| Crystal | Case | Functional | Remark | Relative energy with respect to the wurtzite film [meV per formula unit] |
|---|---|---|---|---|
| layered hexagonal GaN alloyed with Sc (16.7% of the cation sublattice), flat layers imposed | clamped to the wurtzite phase's (0001) plane at +3% biaxial strain, one quasi-random Ga40Sc8N48 cell | DFT-PBEsol | not checked against measurements | 281.4 |
| layered hexagonal AlN alloyed with Lu (33.3% of the cation sublattice), flat layers imposed | clamped to the wurtzite phase's (0001) plane at +1% biaxial strain, one quasi-random Al32Lu16N48 cell | r2SCAN+rVV10 | not checked against measurements | 257.2 |
| layered hexagonal Al₀.₇₅Sc₀.₂₅N alloyed with La (8.33% of the cation sublattice), flat layers imposed | clamped to the wurtzite phase's (0001) plane at 0% biaxial strain, one quasi-random Al32Sc12La4N48 cell | r2SCAN+rVV10 | not checked against measurements | 342.5 |
| layered hexagonal AlN alloyed with Gd (8.33% of the cation sublattice), flat layers imposed | clamped to the wurtzite phase's (0001) plane at +3% biaxial strain, one quasi-random Al44Gd4N48 cell | DFT (r2SCAN) | not checked against measurements | 233.6 |